Calculated properties

Within ωB97M-V/C-PCM//B3LYP-D4, Si-N bond breaking by aqueous N(CH3)4⁺/OH⁻ etchant in the Si nitride model cluster Si(NH2)2F-NHSiH3 (extra explicit H2O: 3, etchant: 1 mol/L, preassociated, mechanism: associative) (remark: this method missed its lab check; probably overstates the barrier, as another protonated group would leave first; ωB97M-V's Si-N barriers are far below those from measured etch rates) is found to have a ΔG‡ at 25 °C (maximum rise in G from the reactants or any prior on- or off-path minimum) of 54.4 kJ/mol and a lg(k/s⁻¹) per bond from Eyring theory at 25 °C and c(preassociated etchant) = 1 mol/L of 3.3.
vanadium on Zr's site in free-standing monolayer 1T-ZrSe2 was studied in HSE06 (remark: such sites, shapes and spins missed their lab check), where its net spin magnetic moment (q = +2) equals 1 Bohr magnetons, its nearest-neighbour V–Se distance in charge state +2 equals 2.31 Å, its net Bader charge of V in the +2 charge state equals 1.47 e, its net spin magnetic moment (q = +1) equals 2 Bohr magnetons, its nearest-neighbour V–Se distance in charge state +1 equals 2.44 Å and its net Bader charge of V in the +1 charge state equals 1.39 e.
Within r2SCAN+rVV10, the band of the bend of OH bonded to two Hf (mixed with the skeletal bend at OH bonded to two Hf; symmetric Hf-O stretch of OH bonded to two Hf; the 5th highest in wavenumber of 5 such; 2 modes per cell) at the reacting site before the step O-H* + O-HfCl3* → (O)2HfCl2* + HCl (earlier: HfCl4 binds at O-H and loses Cl as HCl) on hydroxylated monoclinic HfO2(-111) slab carrying 2.3 bridging and 2.3 terminal OH groups per square nanometer (cell area 1.3 nm²) (remark: not checked against measurements; less sure, as it couples to atoms that were held) is found to have a per-cell infrared absorption intensity for light polarized normal to the surface of 23 km/mol.
The reaction O(surface) + Cl2(g) → 2 Cl(surface) + 1/2 O2(g) on initially bare NiO(100), after replacing 0.7 O per nm² by 2 Cl each (1.38 nm² surface cell) was studied in rev-vdW-DF2//r2SCAN+rVV10 (remark: not checked against measurements), where its coverage-averaged reaction energy, 0 → this coverage equals -0.78 eV.
gaseous RhOBr (name: bromooxorhodium) was studied in ωB97X-D3(BJ), where its Hirshfeld atomic charge of Rh equals 0.49 e, its Hirshfeld atomic charge of O equals -0.25 e, its Hirshfeld atomic charge of Br equals -0.24 e, its Hirshfeld spin density on Rh equals 1.27, its Hirshfeld spin density on O equals 0.68 and its Hirshfeld spin density on Br equals 0.04.
loss of one F atom from adsorbed AlH2F to the surface, forming AlH2* and F*, on Al-terminated Al3Ti(110) was studied in optB88-vdW//rev-vdW-DF2 (remark: the same calculation in rev-vdW-DF2 missed its lab check), where its activation barrier relative to the adsorbed reactant equals 0.58 eV and its E_TS − E(gas-phase reactant) equals -1.22 eV.
the rock-salt phase of Al0.75Sc0.25N containing 4.17 at.% Be (cation basis) and 4.17 at.% O (anion basis) (σ = 0, single SQS configuration, Al34Sc12Be2N46O2) was studied in r2SCAN+rVV10, where its unit-cell volume per cation site equals 18.11 Å3.
Within BEEF-vdW on rescaled rev-vdW-DF2 geometries, P in place of one Ni atom in the top plane of the ferromagnetic Ni(100) surface (remark: the same calculation in rev-vdW-DF2 missed its lab check on pure metals) is found to have a P_Ni defect formation energy with chemical potentials from gas-phase PH3 minus 3/2 H2 for P and the ferromagnetic elemental solid for Ni of -1.89 eV and an impurity segregation energy, E(this site) − E(same site type 5.2 Å deep) of -0.84 eV.
Within HSE06-D3//r2SCAN+rVV10, AlMe2Cl adsorbed on hydroxylated rutile SnO2(110), with 4.7 terminal OH and 4.7 bridging OH per nm² (associative (non-dissociative) adsorption at 0.78 nm⁻²) (remark: not checked against measurements; depends on the slab's thickness; counts from the monomer, though the vapour can be largely dimers; at best metastable, as a reacted form is lower in r2SCAN+rVV10; a bond of the surface opens) is found to have an adsorbate binding energy E_b (more negative = stronger binding) of -1.97 eV.
a Si dangling bond back-bonded to three Si atoms near the Al2O3/Si(001) interface (0.9 Å into the Si from interface 1, the upper (001) face of Si against Al2O3, total charge 0, reaction: Si• + HF → Si-F + H) was studied in RPBE (remark: one path at one site in one model; the start was held apart, and is no minimum; the released atom ends up bonded, not free; the path dips below its start; not checked against measurements), where its initial-state energy on the reaction path, measured from the bare neutral dangling bond and isolated HF equals 0.22 eV.
Within HSE06, Al substitutional at the W site of freestanding single-layer 2H-WSe2 (remark: not checked against measurements) is found to have a formation energy in the neutral charge state with chemical potentials from fcc Al and bcc W of 2.59 eV.
Within r2SCAN, cleavage fracture on a (111) plane decorated with Te_Si substitutional defects in Si (Fd-3m, #227) (1 Te per 4 primitive in-plane unit cells (planar density 1.95 × 10¹⁴ cm⁻²), electrically neutral cell, fracture plane between layers initially 2.36 Å apart) is found to have an unrelaxed W_sep at large separation of 2.362 J/m².
Within PBEsol on HSE06 geometries, a nearest-neighbor F_O–F_i pair in InGaZnO4 (P2/m, #10) (Ga and Zn ordered in rows, charge +1, spin 1/2, on the O site with 2 Ga and 2 Zn at a mean 1.99 Å, about C1 symmetry, nucleus: Zn with 5 O at 1.96 to 2.13 Å, 2.13 Å from the atom with the most spin) (remark: the isotropic part lacks core polarization) is found to have an isotropic part of the zinc-67 hyperfine coupling of -16.0 MHz and a ⁶⁷Zn dipolar hyperfine coupling T (A∥ = a_iso + 2T) of 2.27 MHz.
BaZn2Sn2 (P4/nmm, #129) (relaxed using the r2SCAN functional) was studied in r2SCAN, where its ⟨v_F⟩ equals 10.5 ×10⁵ m/s.
Within r2SCAN, YGa2 (P6/mmm, #191) (relaxed using the r2SCAN functional) (remark: the lattice has imaginary phonons at 295 K in one or more functionals) is found to have a ρλ along the a axis at constant λ of 14.5 ×10⁻¹⁶ Ω m², a c-axis ρ₀λ figure of merit in the constant-mean-free-path approximation of 18.8 ×10⁻¹⁶ Ω m² and a ρ_0λ from the directionally averaged conductivity in the constant-mean-free-path approximation of 15.7 ×10⁻¹⁶ Ω m².
Within r2SCAN+rVV10, a single Co adatom on one layer of pseudomorphic Pd on Ru(0001) (remark: the added element's arrangement is assumed) is found to have a d_min(adatom–Pd) at the lowest-energy adsorption site of 2.42 Å, a vertical distance above the outermost atom of the clean surface, at the minimum-energy site of 1.90 Å, a Bader partial charge at the energetically preferred site of 0.45 e, an abs(μ_spin) on the adatom (Hirshfeld, lowest site) of 2.51 Bohr magnetons and a hcp versus fcc hollow energy difference, hcp minus fcc of -0.002 eV.